We ran r2SCAN+rVV10 on a free-standing (100) film of 6 cation layers cut from monoclinic (P21/c) HfO2 (with 1 × (O added as a peroxide) on each face per 27 Å² cell) (remark: not checked against measurements) and found that its effective coordination number in cation layer 1 (counted from the face with the higher vacuum level) is 5.9, its effective coordination number in cation layer 2 (counted from the face with the higher vacuum level) is 6.7, its effective coordination number in cation layer 3 (counted from the face with the higher vacuum level) is 6.8, its effective coordination number in cation layer 4 (counted from the face with the higher vacuum level) is 6.8, its effective coordination number in cation layer 5 (counted from the face with the higher vacuum level) is 6.7 and its effective coordination number in cation layer 6 (counted from the face with the higher vacuum level) is 6.2.